First-principles data

| Compound | Space group | System | Theory | Remark | Result |
|---|---|---|---|---|---|
| ordered Ga0.4Sc0.6N | R3m | - | LDA | - | hole eff. mass (directional harmonic avg.) 0.801 m_0 |
| intermetallic Y3PdZn2 | P-3m1 | - | PBEsol | - | lowest zone-centre optic mode frequency (negative when imaginary) 58.70 cm-1; 300 K lattice-scattering resistivity in the basal plane 36.04 uOhm cm; phonon-limited resistivity along the c axis at 300 K 42.69 uOhm cm; λe-ph 0.400; electronic mean free path at T = 300 K 5.000 nm |
| In5AlAs3Bi3 | P3m1 | [11-20] axis strained uniaxially by -2% | r2SCAN | - | energy relative to the unstrained structure 2.310 meV atom⁻¹; uniaxial stress (tension positive) -1.120 GPa |
| K2ThGeSeS3 | Pm | same cell size and shape as K2ThSnSeS3 | r2SCAN | - | theoretical energy gap 2.20 eV |
| intermetallic GaSn | P-6m2 | - | r2SCAN | - | density of states N(E) averaged over approximately EF ± 0.2 eV 0.473 states/eV per atom; intraband plasma frequency ωp (isotropic average) 10.84 eV; ab-plane unscreened plasma frequency 10.79 eV; c-axis Drude plasma frequency 10.95 eV; direction-averaged ρλ 6.247 10⁻¹⁶ Ω m²; product of resistivity and electron mean free path in the ab plane 6.365 10⁻¹⁶ Ω m² |
| Sb2Te5 | Fdd2 | - | evGW0@r²SCAN | - | theoretical smallest direct gap 1.209 eV |
| silver cadmium vanadium telluride (Ag2CdVTe4) | I-42m | [001] axis strained uniaxially by -1.5% | HISS | doubtful: it relaxed to a cell whose proportions differ from the given one's by over 8% | average volume per atom 32.2 Å³ per atom |
| potassium calcium arsenide (KCaAs) | P4/nmm | - | MACE-MPA-0 (machine-learned potential) | - | average volume per atom 33.0 Å³ per atom |